Crystal, Space group, Case, Functional, Density of states within about 0.4 eV of the Fermi level [states/eV per atom]
rhombohedral TiV7, R-3m, -, AM05, 1.701
orthorhombic ScPtGe, Pnma, "Pd substitutional on Pt (Pd(Pt)), substitution level 1/8", r²SCAN, 0.382
tetragonal Y2Pt3AgGe4, P-4m2, "neutral Y on the Pt site (Y(Pt)) (5-fold site), 30-atom host supercell", TPSS, 0.404
tetragonal Sc3Ru2Ni, P4/mmm, "neutral interstitial H (H(i)), 24-atom host supercell", vdW-DF-cx, 0.475